First-principles data

At the r²SCAN+rVV10 level, a gain peak (mostly the umbrella of CH3 bonded to N) in the infrared difference spectrum (after less before, reacting groups only, field normal to the surface, 20 cm-1 line width) of the step NMe2* → NMe* + CH3* (earlier: NMe2 is adsorbed alone) on bare (0001)-oriented Ru (1.0 nm² cell) (remark: such values missed their lab check in r2SCAN+rVV10; the product may have lower forms) shows a harm. freq. of 1403 cm^-1.
At the r²SCAN+rVV10 level, the band of the antisymmetric Si-C stretch of CH3 bonded to Si (mixed with the rock of CH3 bonded to Si; skeletal bend at Si bonded to two C and two O; one mode per cell) at the reacting site after the step O-H* + SiMe3(OMe) → O-SiMe2(OMe)* + CH4 on (101) surface of α-cristobalite SiO2 with 4.9 Q³ silanols/nm² (1.6 nm² cell) (remark: such values missed their lab check in r2SCAN+rVV10; the product may have lower forms) shows a harm. freq. of 813 cm^-1 and a harmonic wavenumber ν̃ of the deuterated analogue (D instead of H) of 727 cm^-1.
At the rev-vdW-DF2 level, the band of the rock of CH3 bonded to Si (mixed with the wag of NH2 bonded to Si; the 4th highest in wavenumber of 4 such; one mode per cell) at the reacting site after the step N-H* + SiMe3(NMe2) → N-SiMe3* + HNMe2 on amorphous Si3N4 surface terminated with 4.3 NH2 and 4.3 NH groups per nm² (1.2 nm² cell) (remark: such values missed their lab check in r2SCAN+rVV10; one small patch, and a learned potential made the glass; the product may have lower forms) shows a harm. freq. of 654 cm^-1.
According to r²SCAN+rVV10, the band of the antisymmetric C-H stretch of CH3 bonded to N (2 modes per cell) at the reacting site after the step NMe2* → MeN=CH2* + H* (earlier: NMe2 is adsorbed alone) on bare (110)-oriented Mo (1.1 nm² cell) (remark: such values missed their lab check in r2SCAN+rVV10; the product may have lower forms) has a harmonic band position averaged over modes with intensities as weights of 3069 cm^-1, an anharmonic frequency (Morse estimate) of 2936 cm^-1 and a harmonic wavenumber ν̃ of the deuterated analogue (D instead of H) of 2275 cm^-1.